Calculated properties

Formula  Symmetry  System  Theory  Result
orthorhombic Ag2CdGeS2Se2  #42  -  SevenNet-0 (machine-learned potential)  lowest optical phonon frequency at Γ (imaginary shown as negative) 34.59 cm^-1
orthorhombic Cr2CuN  #59  -  PBEsol  lowest optical phonon frequency at Γ (imaginary shown as negative) 89.33 cm^-1
monoclinic ordered Cd0.6Zn0.4Se0.6Te0.4  #8  -  Stillinger-Weber (force field)  lowest optical phonon frequency at Γ (imaginary shown as negative) 54.78 cm^-1
monoclinic ordered Sn0.5Si1.5GeC  #8  -  PET-OMat-S (machine-learned potential)  lowest optical phonon frequency at Γ (imaginary shown as negative) 72.51 cm^-1
monoclinic RuBi2  #12  -  r2SCAN  lowest optical phonon frequency at Γ (imaginary shown as negative) 57.77 cm^-1
NbCrP  P-62m  -  MACE-MPA-0 (machine-learned potential)  lowest optical phonon frequency at Γ (imaginary shown as negative) 142.5 cm^-1
hexagonal BaNi2Ga  #194  -  PET-OMat-S (machine-learned potential)  lowest optical phonon frequency at Γ (imaginary shown as negative) 30.58 cm^-1
hexagonal Zr3Ti3Sn2Si  #189  -  PBEsol  lowest optical phonon frequency at Γ (imaginary shown as negative) 113.0 cm^-1
monoclinic ordered CaPb2Se1.5S1.5  #10  -  PBEsol  lowest optical phonon frequency at Γ (imaginary shown as negative) 32.47 cm^-1
tetragonal Y4CGe2  #139  -  SevenNet-l3i5 (machine-learned potential)  lowest optical phonon frequency at Γ (imaginary shown as negative) -111.2 cm^-1
orthorhombic Hf2TiSiO8  #35  -1% biaxial strain in the (001) plane  PBEsol  lowest optical phonon frequency at Γ (imaginary shown as negative) 13.48 cm^-1; average ε∞ 5.256; directionally averaged long-wavelength refractive index 2.293
tetragonal SrAuIn2Ge  #107  -  PET-OMAD-S (machine-learned potential)  lowest optical phonon frequency at Γ (imaginary shown as negative) 48.23 cm^-1
Nb5Fe4Au  P4/mmm  -  MACE-MPA-0 (machine-learned potential)  lowest optical phonon frequency at Γ (imaginary shown as negative) 23.54 cm^-1
L12 PtCo3  -  on the lattice of PtCu3  PET-OMat-S (machine-learned potential)  lowest optical phonon frequency at Γ (imaginary shown as negative) 80.05 cm^-1
Y3Ir3Sn  Cmcm  -  r2SCAN  lowest optical phonon frequency at Γ (imaginary shown as negative) 26.38 cm^-1
trigonal PbGe3  #156  -  PET-OMAD-S (machine-learned potential)  lowest optical phonon frequency at Γ (imaginary shown as negative) 13.82 cm^-1